Computed values

r2SCAN+rVV10 predicts that NiCoGe2Si2 [R3m] has a mean atomic volume of 14 A^3/atom.
PET-OMat-S (machine-learned potential) gives Mo2NiRh [Cmmm] a G_H of 112.3 GPa, an E_Hill of 292.0 GPa, a Hill-averaged Poisson ratio of 0.300, a longitudinal wave velocity of the polycrystalline aggregate of 6.123 km s⁻¹, a transverse acoustic velocity v_T in polycrystalline form of 3.275 km s⁻¹ and a Debye temperature derived from elastic moduli of 451.7 K.
PET-OMat-S (machine-learned potential) gives BaMg3SnN4 [Cm] a bulk modulus B_0 of 96 GPa.
GGA-PBEsol predicts that YPt2Li [I4/mmm] (on the lattice of YPt2Cu) has an ab-plane ρ × λ of 10.76 10⁻¹⁶ Ω m² and a ρλ figure of merit for c-axis transport of 9.816 10⁻¹⁶ Ω m².